Within LAK on r²SCAN geometries, a Zn atom (bonded to 3 O; to 4 O without the defect; 1.75 Å from the defect) at an O vacancy (charge 0; the missing O was bonded to 3 In and 1 Zn; nearest metals Zn at 1.7 Å, In at 1.8 Å, In at 2.6 Å, In at 3.1 Å and In at 3.3 Å) in amorphous InGaZnO4 (cooled at 3 K/ps) (remark: such values missed their lab check; a learned potential made the glass) is found to have a quadrupole coupling C_Q of ⁶⁷Zn of -20.1 MHz.